formula	system	theory	remark	result
isolated Y⁰–Mo⁰ atom pair	head-on approach along the lowest potential curve found, at the stated c.m. energy	scalar-relativistic ωB97M-V	not checked against measurements	distance of closest approach (at 1000 eV) 0.656 Å; distance of closest approach (at 3000 eV) 0.468 Å
isolated O⁰–Lu⁰ atom pair	head-on approach along the lowest potential curve found, at the stated c.m. energy	scalar-relativistic ωB97M-V	not checked against measurements	distance of closest approach (at 1000 eV) 0.4714 Å; distance of closest approach (at 3000 eV) 0.3207 Å
an isolated pair of neutral Ti and Ag atoms	lowest electronic state found, head-on collision, by centre-of-mass energy	scalar-relativistic MP2	not checked against measurements	distance of closest approach (at 1000 eV) 0.599 Å; distance of closest approach (at 3000 eV) 0.4126 Å
isolated Mn⁰–Xe⁰ atom pair	head-on approach along the lowest potential curve found, at the stated c.m. energy	scalar-relativistic r2SCAN	not checked against measurements	distance of closest approach (at 1000 eV) 0.620 Å; distance of closest approach (at 3000 eV) 0.4439 Å
an isolated pair of neutral Ar and Mo atoms	lowest electronic state found, head-on collision, by centre-of-mass energy	scalar-relativistic LDA	not checked against measurements	distance of closest approach (at 1 eV) 2.219 Å; distance of closest approach (at 3 eV) 1.912 Å; distance of closest approach (at 10 eV) 1.610 Å; distance of closest approach (at 30 eV) 1.340 Å; distance of closest approach (at 100 eV) 1.043 Å; distance of closest approach (at 300 eV) 0.803 Å
isolated K⁰–Co⁰ atom pair	head-on approach along the lowest potential curve found, at the stated c.m. energy	scalar-relativistic CCSD(T)	not checked against measurements	distance of closest approach (at 1000 eV) 0.4971 Å; distance of closest approach (at 3000 eV) 0.3317 Å
an isolated pair of neutral H and Ta atoms	lowest electronic state found, head-on collision, by centre-of-mass energy	scalar-relativistic ωB97M-V	not checked against measurements	distance of closest approach (at 300 eV) 0.3667 Å; distance of closest approach (at 1000 eV) 0.2217 Å; distance of closest approach (at 3000 eV) 0.128 Å
isolated C⁰–Ne⁰ atom pair	head-on approach along the lowest potential curve found, at the stated c.m. energy	scalar-relativistic Hartree-Fock	not checked against measurements	distance of closest approach (at 1 eV) 1.750 Å; distance of closest approach (at 3 eV) 1.401 Å; distance of closest approach (at 10 eV) 1.046 Å; distance of closest approach (at 30 eV) 0.811 Å; distance of closest approach (at 100 eV) 0.595 Å; distance of closest approach (at 300 eV) 0.4201 Å
isolated Ne⁰–Cr⁰ atom pair	head-on approach along the lowest potential curve found, at the stated c.m. energy	scalar-relativistic Hartree-Fock	not checked against measurements	distance of closest approach (at 1 eV) 1.997 Å; distance of closest approach (at 3 eV) 1.676 Å; distance of closest approach (at 10 eV) 1.364 Å; distance of closest approach (at 30 eV) 1.117 Å; distance of closest approach (at 100 eV) 0.824 Å; distance of closest approach (at 300 eV) 0.588 Å
isolated Co⁰–W⁰ atom pair	head-on approach along the lowest potential curve found, at the stated c.m. energy	scalar-relativistic PBE0	not checked against measurements; lacks spin-orbit coupling, which matters here	distance of closest approach (at 1 eV) 1.735 Å; distance of closest approach (at 3 eV) 1.615 Å; distance of closest approach (at 10 eV) 1.446 Å; distance of closest approach (at 30 eV) 1.265 Å; distance of closest approach (at 100 eV) 1.048 Å
isolated I⁰–Lu⁰ atom pair	head-on approach along the lowest potential curve found, at the stated c.m. energy	scalar-relativistic r2SCAN	not checked against measurements	distance of closest approach (at 1000 eV) 0.739 Å; distance of closest approach (at 3000 eV) 0.546 Å
isolated Na⁰–Hf⁰ atom pair	head-on approach along the lowest potential curve found, at the stated c.m. energy	scalar-relativistic MP2	not checked against measurements; lacks spin-orbit coupling, which matters here; less sure, as one determinant describes the pair poorly	distance of closest approach (at 1 eV) 2.367 Å
isolated C⁰–Hf⁰ atom pair	head-on approach along the lowest potential curve found, at the stated c.m. energy	scalar-relativistic ωB97M-V	not checked against measurements	distance of closest approach (at 300 eV) 0.635 Å; distance of closest approach (at 1000 eV) 0.4352 Å; distance of closest approach (at 3000 eV) 0.2889 Å
isolated He⁰–Cs⁰ atom pair	head-on approach along the lowest potential curve found, at the stated c.m. energy	scalar-relativistic MP2	not checked against measurements	distance of closest approach (at 1000 eV) 0.2943 Å; distance of closest approach (at 3000 eV) 0.1701 Å
isolated N⁰–Zn⁰ atom pair	head-on approach along the lowest potential curve found, at the stated c.m. energy	scalar-relativistic r2SCAN	not checked against measurements	distance of closest approach (at 1000 eV) 0.3755 Å; distance of closest approach (at 3000 eV) 0.2321 Å
isolated B⁰–Al⁰ atom pair	head-on approach along the lowest potential curve found, at the stated c.m. energy	scalar-relativistic LDA	not checked against measurements	distance of closest approach (at 1000 eV) 0.2581 Å; distance of closest approach (at 3000 eV) 0.1387 Å
isolated Na⁰–Fe⁰ atom pair	head-on approach along the lowest potential curve found, at the stated c.m. energy	scalar-relativistic Hartree-Fock	not checked against measurements	distance of closest approach (at 1 eV) 2.396 Å; distance of closest approach (at 3 eV) 1.953 Å; distance of closest approach (at 10 eV) 1.466 Å; distance of closest approach (at 30 eV) 1.156 Å; distance of closest approach (at 100 eV) 0.871 Å; distance of closest approach (at 300 eV) 0.618 Å
isolated Mo⁰–Cs⁰ atom pair	head-on approach along the lowest potential curve found, at the stated c.m. energy	scalar-relativistic CCSD(T)	not checked against measurements; less sure, as one determinant describes the pair poorly	distance of closest approach (at 1 eV) 2.414 Å; distance of closest approach (at 3 eV) 2.155 Å; distance of closest approach (at 10 eV) 1.841 Å
isolated C⁰–Ar⁰ atom pair	head-on approach along the lowest potential curve found, at the stated c.m. energy	scalar-relativistic r2SCAN	not checked against measurements	distance of closest approach (at 1 eV) 1.712 Å; distance of closest approach (at 3 eV) 1.460 Å; distance of closest approach (at 10 eV) 1.195 Å; distance of closest approach (at 30 eV) 0.975 Å; distance of closest approach (at 100 eV) 0.742 Å; distance of closest approach (at 300 eV) 0.510 Å
an isolated pair of neutral Ge and Zr atoms	lowest electronic state found, head-on collision, by centre-of-mass energy	scalar-relativistic ωB97M-V	not checked against measurements	distance of closest approach (at 1000 eV) 0.615 Å; distance of closest approach (at 3000 eV) 0.4354 Å
an isolated pair of neutral Sr and La atoms	lowest electronic state found, head-on collision, by centre-of-mass energy	scalar-relativistic r2SCAN	not checked against measurements; r2SCAN's free La atom has a configuration that isn't the lowest in CCSD(T)	distance of closest approach (at 1 eV) 2.416 Å; distance of closest approach (at 3 eV) 2.187 Å; distance of closest approach (at 10 eV) 1.893 Å; distance of closest approach (at 30 eV) 1.598 Å; distance of closest approach (at 100 eV) 1.263 Å
isolated C⁰–Sc⁰ atom pair	head-on approach along the lowest potential curve found, at the stated c.m. energy	scalar-relativistic PBE0	not checked against measurements	distance of closest approach (at 1 eV) 1.300 Å; distance of closest approach (at 3 eV) 1.232 Å; distance of closest approach (at 10 eV) 1.091 Å; distance of closest approach (at 30 eV) 0.920 Å; distance of closest approach (at 100 eV) 0.717 Å; distance of closest approach (at 300 eV) 0.522 Å
isolated S⁰–Ba⁰ atom pair	head-on approach along the lowest potential curve found, at the stated c.m. energy	scalar-relativistic CCSD(T)	not checked against measurements	distance of closest approach (at 1 eV) 1.927 Å; distance of closest approach (at 3 eV) 1.850 Å; distance of closest approach (at 10 eV) 1.676 Å; distance of closest approach (at 30 eV) 1.438 Å; distance of closest approach (at 100 eV) 1.142 Å; distance of closest approach (at 300 eV) 0.849 Å
isolated Rb⁰–Rh⁰ atom pair	head-on approach along the lowest potential curve found, at the stated c.m. energy	scalar-relativistic r2SCAN	not checked against measurements	distance of closest approach (at 1 eV) 1.887 Å; distance of closest approach (at 3 eV) 1.776 Å; distance of closest approach (at 10 eV) 1.594 Å; distance of closest approach (at 30 eV) 1.384 Å; distance of closest approach (at 100 eV) 1.130 Å; distance of closest approach (at 300 eV) 0.905 Å